First-principles data

BaSrHfTiO6 (Pmm2) by PBE (remark: doubtful) -> hole mass (harmonic mean over directions) 1.288 m_e
monoclinic S5SnW (C2), sheared by +3% between the [010] and [100] axes by PBE (remark: doubtful: the cells may differ in a second way, such as a distortion that only some of them made, so their differences needn't come from the stated change) -> hole mass (harmonic mean over directions) 0.882 m_e
trigonal Ga2Ge2O5 (P-3m1), P = 1.5 GPa by LDA -> hole mass (harmonic mean over directions) 0.977 m_e
trigonal C2Na2Pd (P-3m1), (0001) plane strained biaxially by -1% by PBEsol (remark: doubtful) -> hole mass (harmonic mean over directions) 0.751 m_e
tetragonal GeSe4Sn (I-4), (001) plane strained biaxially by +1.5% by MS2 -> hole mass (harmonic mean over directions) 0.542 m_e, energy relative to the unstrained cell 0.317 meV/atom, mean in-plane stress, positive in tension 0.146 GPa
rhombohedral BaO3Ti, (10-10) plane strained biaxially by +0.8% by SCAN (remark: doubtful) -> hole mass (harmonic mean over directions) 1.450 m_e
orthorhombic LuNbO4 (Cmmm), P = 1.5 GPa by PBEsol -> hole mass (harmonic mean over directions) 2.097 m_e
In4Te2SeS (P3m1), -1.5% biaxial strain in the (0001) plane by r²SCAN -> hole mass (harmonic mean over directions) 0.222 m_e
rhombohedral Al3As3B2P2 (R3m), (11-20) plane strained biaxially by -2% by PBE -> hole mass (harmonic mean over directions) 0.312 m_e, energy relative to the unstrained cell 9.862 meV/atom, mean in-plane stress, positive in tension -4.290 GPa
monoclinic CdMgO4Zn2 (Cm), (001) plane strained biaxially by -2% by PBE -> hole mass (harmonic mean over directions) 0.560 m_e, energy relative to the unstrained cell 5.463 meV/atom, mean in-plane stress, positive in tension -2.979 GPa
monoclinic GaO7VY2 (Cm), uniaxial strain ε = -1.5% along [010] by PBEsol (remark: doubtful) -> hole mass (harmonic mean over directions) 4.180 m_e
monoclinic BrPbS2Sb (C2/m), uniaxial strain ε = +1% along [100] by r2SCAN+rVV10 -> hole mass (harmonic mean over directions) 0.900 m_e, energy relative to the unstrained cell 0.344 meV/atom, uniaxial stress, positive in tension 0.393 GPa
orthorhombic CCsNS (Pnma), (001) plane strained biaxially by -1% by PBE+D3(BJ) (remark: doubtful) -> hole mass (harmonic mean over directions) 4.030 m_e
hexagonal Mo2SSe3 (P-6m2), (0001) plane strained biaxially by -1% by SCAN -> hole mass (harmonic mean over directions) 1.207 m_e
elpasolite Cl6Cs2LiY, uniaxial strain ε = +1% along [110] by GLLB-SC (remark: doubtful) -> hole mass (harmonic mean over directions) 1.886 m_e
tetragonal LaLiO6Sn2 (P4/mmm) by PBE+D3 (remark: doubtful) -> hole mass (harmonic mean over directions) 2.268 m_e
tetragonal BiLiSe2 (P4mm) by PBE -> hole mass (harmonic mean over directions) 0.195 m_e
brookite O2Ti by PBE -> hole mass (harmonic mean over directions) 1.472 m_e [expt.: O2Ti (anatase, I41/amd): hole mass 0.8 m_e (298 K)]
orthorhombic AlGaN2 (Pmn21) by PBEsol (remark: doubtful) -> hole mass (harmonic mean over directions) 0.856 m_e
cubic Ge2O6ScTa (Fm-3m) by PBE (remark: doubtful) -> hole mass (harmonic mean over directions) 1.633 m_e
monoclinic B4GaP5 (Cm) by GFN1-xTB (tight binding) -> hole mass (harmonic mean over directions) 0.246 m_e
PbZnI4 (R-3m) by PBE+D3(BJ) -> hole mass (harmonic mean over directions) 0.737 m_e, shear modulus (Hill average) 5.48 GPa, Young's modulus (Hill average) 14.79 GPa, elastic constant C11 29.48 GPa, elastic constant C12 20.42 GPa
tetragonal CuO6Pb2Te (I4/m), (001) plane strained biaxially by -1% by PBEsol (remark: doubtful) -> hole mass (harmonic mean over directions) 1.154 m_e
hexagonal HgS2Zn (P63mc), P = 3 GPa by PBE -> hole mass (harmonic mean over directions) 0.193 m_e
tetragonal Ge3Si2Sn (I-4m2) by SCAN -> hole mass (harmonic mean over directions) 0.070 m_e
rhombohedral Bi2O6PbTi (R3) by PBEsol -> hole mass (harmonic mean over directions) 1.063 m_e, shear modulus (Hill average) 17.57 GPa, Young's modulus (Hill average) 49.33 GPa, elastic constant C11 160.7 GPa, elastic constant C12 136.0 GPa
monoclinic BiS3Sb (C2), (001) plane strained biaxially by +2% by PBEsol -> hole mass (harmonic mean over directions) 0.690 m_e, energy relative to the unstrained cell 2.113 meV/atom, mean in-plane stress, positive in tension 0.704 GPa
tetragonal GeO8SiZr2 (I-4), uniaxial strain ε = -1.2% along [001] by PBE (remark: doubtful) -> hole mass (harmonic mean over directions) 1.502 m_e
AlB3N4 (P-4m2), -1.5% biaxial strain in the (110) plane by PBE -> hole mass (harmonic mean over directions) 0.833 m_e, energy relative to the unstrained cell 7.093 meV/atom, mean in-plane stress, positive in tension -10.16 GPa
orthorhombic Al2AsGa2P3 (Fmm2), uniaxial strain ε = +1% along [010] by PBE -> hole mass (harmonic mean over directions) 0.245 m_e, energy relative to the unstrained cell 0.802 meV/atom, uniaxial stress, positive in tension 1.188 GPa
orthorhombic BaHf2O6Sr (Imm2), sheared by +1.12% between the [100] and [010] axes by r²SCAN (remark: doubtful) -> hole mass (harmonic mean over directions) 2.042 m_e
tetragonal CdO2Pb (P4mm) by vdW-DF-C09 (remark: doubtful) -> hole mass (harmonic mean over directions) 0.514 m_e